DFT results

| Crystal | Symmetry | System | Theory | Remark | Result |
|---|---|---|---|---|---|
| WMo$_{2}$Se$_{6}$ | Cm | - | MACE-MPA-0+D3(BJ) (machine-learned potential) | - | G$_{H}$ 35.37 GPa; E$_{Hill}$ 88.51 GPa; Poisson's ratio from the Hill-averaged bulk and shear moduli 0.251 |
| InGa3N2As2 | P3m1 | neutral As vacancy (next to 3 Ga and 1 In), 32-atom cell, from the pure elements | HSE06 hybrid DFT | doubtful: it includes the strain energy of another functional's geometry | formation energy 0.56 eV |
| Rb$_{2}$KRhCl$_{6}$ | P$\bar{3}$m1 | substitutional tellurium on the chlorine site (Te$_{Cl}$), 1 in 18 | HSE06 hybrid DFT | - | theoretical largest energy gap near the Fermi level 1.398 eV; theoretical energy of the lowest unoccupied state relative to the highest occupied state 1.398 eV; total spin magnetic moment of the cell 1 μ_B; maximum atom-resolved spin moment 0.456 μ_B |
| Sc4N2Se3 | C2/m | (010) surface, 3.7 Å film | PET-OMAD-S (machine-learned potential) | - | surface energy σ 0.80 J m⁻² |